DFT results

[RPBE//r²SCAN+rVV10] α-quartz SiO2(0001) with 9.7 geminal silanols per nm², etch step (*O)SiF3 + PF5(g) → *OPF4 + SiF4(g) (PF5 breaking the last Si-O back bond; once the site has reacted with 1 HF), 1.44 nm² cell (remark: not checked against measurements; other bonds change too): reaction energy (from the separated reactants to the separated products) = 0.04 eV, reaction energy (from the separated reactants to the adsorbed products, before desorption) = 3.74 eV
[RPBE//rev-vdW-DF2] Zn(C2H5)(hfac)* → Zn(C2H5)* + hfac* on the Ru(0001) surface, hfac: hexafluoroacetylacetonate (remark: this method puts whole depositions too far uphill): reaction energy (each species adsorbed separately) = -0.39 eV